Simulation summary

With PW6B95-D3(BJ)//ωB97X-D3(BJ), we obtain for the gas-phase reaction MoH2Cp2 + Si(CH3)(OSiH3)3 → MoH2(CH3)Cp + Si(OSiH3)3(cyclo[CHCHCHCHCH]) (second reactant: a molecular model of a methyl; surface modeled: a low-k organosilicate) (remark: not checked against measurements) a ΔH of reaction at 298 K of 311.6 kJ mol⁻¹.

With PBE0-D3(BJ)//ωB97X-D3(BJ), we obtain for the metathesis reaction VCl4 + SiH2I2 → VCl3I + SiH2ClI in the gas phase (remark: not checked against measurements) a ΔH of reaction at 298 K of -10.3 kJ mol⁻¹.

With PW6B95-D3(BJ)//ωB97X-D3(BJ), we obtain for the gas-phase conversion of Ga(C2H5)3 to Ga(C2H5)2Br via protonolysis by HBr with release of C2H6 a ΔH of reaction at 298 K of -177.5 kJ mol⁻¹.

Calculations on the gas-phase abstraction reaction of Cl atoms with RhH(CO)4 to give Rh(CO)4 and HCl with CCSD(T)//ωB97X-D3(BJ) (remark: the same calculation in ωB97M-V missed its lab check on transition metals' reaction enthalpies) yield a ΔH of reaction at 298 K of -134.9 kJ mol⁻¹.

With ωB97M-V//ωB97X-D3(BJ), we obtain for the metathesis reaction In(C2H5)2F + Zn(C2H5)2 → In(C2H5)3 + Zn(C2H5)F in the gas phase (remark: not checked against measurements) a ΔH of reaction at 298 K of 6.7 kJ mol⁻¹, a ΔG_rxn (100 °C, 1 bar) of 11.3 kJ mol⁻¹, a ΔG_rxn (200 °C, 1 bar) of 12.6 kJ mol⁻¹, a ΔG_rxn (300 °C, 1 bar) of 13.9 kJ mol⁻¹ and a ΔG_rxn (400 °C, 1 bar) of 15.2 kJ mol⁻¹.

With PBE0-D3(BJ)//ωB97X-D3(BJ), we obtain for Ni(tmeda)Cl2 + O → Ni(CH3N(CH3)CH2CHN(CH3)CH3)Cl2 + OH (gas-phase abstraction) (tmeda: tetramethylethylenediamine) (remark: the same calculation in ωB97M-V missed its lab check on transition metals' reaction enthalpies; spin-contaminated) a ΔH of reaction at 298 K of -74.1 kJ mol⁻¹.

With PBE0-D3(BJ)//ωB97X-D3(BJ), we obtain for the metathesis reaction WH2Cl4 + BH3 → WH3Cl3 + BH2Cl in the gas phase (remark: not checked against measurements) a ΔH of reaction at 298 K of -62.3 kJ mol⁻¹.

Calculations on the gas-phase ligand exchange Ir(acac)(cod) + AlI3 → Ir(cod)I + Al(acac)I2 (acac: acetylacetonate, cod: 1,5-cyclooctadiene) with PBE0-D3(BJ)//ωB97X-D3(BJ) (remark: not checked against measurements) yield a ΔH of reaction at 298 K of -96.2 kJ mol⁻¹.